Computed values

When TiBe<sub>2</sub> (space group Fd-3m) is calculated with PBEsol, the magnetic moment per atom is 0.36 μB per atom.